First-principles data

Calculations on the (10-10) surface plane of In2PSb (P-3m1, no. 164) (film thickness 6.9 Å) with HISS (remark: doubtful: it includes the strain energy of another functional's geometry) yield a surface energy per unit area of 0.35 J/m².
Calculations on the (11-20) surface plane of YSeF (yttrium selenide fluoride) (P63/mmc, no. 194) (film thickness 5.9 Å) with vdW-DF2 (remark: doubtful: it includes the strain energy of another functional's geometry) yield a surface energy per unit area of 0.77 J/m².